We ran GGA-PBEsol on SrCa5Se6 in P-62m and found that its conduction-band effective mass is 0.49 mₑ.

We ran LDA on substitutional yttrium on the barium site (YBa) (site 2 of 2) in 9R-barium ruthenate in #166 (1 in 6) (remark: doubtful: it includes the strain energy of another functional's geometry) and found that its ΔE<sub>sub</sub> is -0.09 eV.

We ran BEEF-vdW on a thin film exposing the (11-20) face of RhCo<sub>3</sub>Pt intermetallic (about 8 Å thick, with Ir for the outermost Rh) and found that its net spin moment is 1.21 μB per atom.

We ran GGA-PBEsol on the (001) facet of potassium palladium telluride (K<sub>2</sub>Pd<sub>3</sub>Te<sub>4</sub>) in #69 (13.5 Å film) and found that its electron affinity (EA) is 3.11 eV.

We ran r²SCAN on the (110) facet of strontium gallium phosphide (SrGaP) in #62 (7.7 Å film) and found that its mean nearest-neighbour distance is 2.589 Å, its separation of the film's two opposite outermost atomic planes is 7.040 Å and its min. internuclear distance is 2.280 Å.

We ran SCAN+rVV10 on neutral palladium on the zirconium site (PdZr) in ZrPtPd<sub>2</sub> intermetallic in #123 (32-atom cell, from the pure elements) (remark: doubtful: it includes the strain energy of another functional's geometry) and found that its E<sub>f</sub> is 3.55 eV.

We ran TASK on the (100) facet of Hf<sub>2</sub>In<sub>5</sub> intermetallic in #127 (5.1 Å film) and found that its electronic density of states near the Fermi level (within about 0.2 eV) is 0.560 states/eV per atom.

When substitutional chlorine on the oxygen site (ClO) in strontium scandium chromium oxide (Sr<sub>3</sub>ScCrO<sub>6</sub>) in #167 (1 in 24) is calculated with GGA-PBEsol (remark: not the ground state), the net magnetic moment of the simulation cell (spin only) is 11 μB and the maximum atom-resolved spin moment is 2.317 μB.

We ran r²SCAN on neutral vanadium on the tantalum site (site 2 of 2) in titanium tantalum vanadium carbide (TiTa<sub>2</sub>VC<sub>3</sub>) in #160 (28-atom cell) and found that its electronic density of states near the Fermi level (within about 0.4 eV) is 0.537 states/eV per atom.

We ran r²SCAN+rVV10 on neutral germanium on the iron site (GeFe) in yttrium iron germanide (YFeGe<sub>2</sub>) in #166 (32-atom cell) (remark: not the ground state) and found that its electronic density of states near the Fermi level (within about 0.4 eV) is 0.497 states/eV per atom, its spin polarisation in the vicinity of the Fermi level is -38.42 %, its net magnetic moment of the simulation cell (spin only) is 11.4 μB and its maximum atom-resolved spin moment is 2.326 μB.

When substitutional strontium on the magnesium site (SrMg) (4-fold site) in magnesium niobium oxide (Mg<sub>3</sub>Nb<sub>6</sub>O<sub>11</sub>) in #164 (1 in 6) is calculated with r²SCAN, the ΔE<sub>sub</sub> is 0.52 eV.

When the (100) surface of MnAl3 in P42/mnm (9.3 Å film) is calculated with r²SCAN (remark: doubtful), the electronic density of states near the Fermi level (within about 0.2 eV) is 0.463 states/eV per atom, the spin polarisation in the vicinity of the Fermi level is -0.48 % and the maximum atom-resolved spin moment is 3.831 μB.